Computed values

DFT-r2SCAN gives ordered In0.25Al0.125Ga0.625P0.75Sb0.25 (Pm) a mixing energy relative to InAl3P3Sb and InGa3P3Sb in the R3m structure of 15.39 meV per atom.